Hf5ZrN6 [P2/m], Cl substituting for N (site 2 of 4), 1 in 12 by DFT (PBEsol) -> energy of substitution 5.05 eV
(110) AlRu$_{2}$Ta surface [P4/mmm], 4.4 Å thick film by MACE-MPA-0 (machine-learned potential) -> surface energy γ 2.22 J m⁻²
α-V2O5 [Pmmn], (010) surface, 5.8 Å film by PBE+U -> ionization energy 6.34 eV
anhydrite (calcium sulphate), neutral S-site vacancy, 36 atoms per supercell, pure elements as reference by SevenNet-0 (machine-learned potential) -> formation energy 13.79 eV